| Compound | Case | Theory | Remark | Result |
|---|---|---|---|---|
| O diffusion along the (11-21)[1-100] symmetric tilt grain boundary in hcp Ti | - | RPBE | the same calculation in r2SCAN missed its lab check | Em of interstitial O along [1-100] 2.14 eV; Em of interstitial O along [11-2-6] 2.14 eV |
| O diffusion along the coincidence interface of Cu(111) with Ta-terminated trigonal Ta2N(0001) | 13:9 coincidence cell, rotation angle 13.9°, Ta2N strained by -1.2% and -1.2% | DFT-PBEsol | the same calculation in r2SCAN missed its lab check; an idealized interface | Em of interstitial O along [-101] 1.38 eV; Em of interstitial O along [1-21] 1.38 eV |